Computed values

Task: estimate the PBEsol ΔSCF on r2SCAN+rVV10 geometries result for a surface Ti atom (bonded to 5 O, and to Cl of the adsorbate; 0.8 Å below the adsorbate-free surface's top heavy atom) beside reacted SiH2Cl2 (split into ClH2Si (on O and Ti) and Cl (on Ti)) on bare anatase TiO2(101) (coverage 0.86 per nm²) (remark: its lab check passed, but had no case like this; other products may be lower; less sure for a transition metal in a compound).
Answer: core-level Ti 2p3/2 binding-energy shift (relative to the substrate's own line) -0.10 eV

Task: estimate the PBEsol ΔSCF on r2SCAN+rVV10 geometries result for a surface Ti atom (bonded to 5 N, and to Br of the adsorbate; 0.1 Å above the adsorbate-free surface's top heavy atom; one of 2 alike) beside reacted Br2 (split into 2 × Br (on Ti)) on clean TiN(100) slab (surface coverage 0.86 nm⁻²) (remark: its lab check passed, but had no case like this; other products may be lower).
Answer: core-level Ti 2p3/2 binding-energy shift (relative to the substrate's own line) 0.40 eV